- bare α-Al2O3 (0001) substrate, N atom (bonded to C and W, and to Al of the surface) of intact adsorbed W(NtBu)2(NMe2)2, 0.73 nm⁻² coverage: r2SCAN on r2SCAN+rVV10 geometries ground-state Bader charge of N -1.33 e, Bader charge of N with the core hole (hole charge included) -1.22 e, Bader electron gain ΔN of the adsorbate in response to core ionization (overestimates the transferred charge) 0.21
- pristine tungsten (110) substrate, N atom (bonded to H and 2 Si, and to W of the surface) of intact adsorbed SiMe3(NHSiMe3), 0.88 nm⁻² coverage: r2SCAN on r2SCAN+rVV10 geometries (remark: at best metastable, as a reacted form is lower) ground-state Bader charge of N -1.91 e, Bader charge of N with the core hole (hole charge included) -1.59 e, Bader electron gain ΔN of the adsorbate in response to core ionization (overestimates the transferred charge) 0.46
- 4H-SiC (P63mc), N on C's site next to a vacancy of C, 4H polytype, charge -1, on the C site with 4 Si at 1.89 Å and the C site with 4 Si at 1.88 to 1.90 Å, atom: N with 3 Si at 1.79 Å, part of the defect: r2SCAN ground-state Bader charge of N -2.26 e
- wurtzite aluminum nitride, nearest-neighbor N_{i}–Ge_{Al} pair, charge -2, atom: N with 1 Ge at 1.76 Å and 4 Al at 2.03 to 2.09 Å, part of the defect: r2SCAN ground-state Bader charge of N -2.05 e, shift in the QTAIM atomic charge of N from its value in the defect-free crystal 0.36 e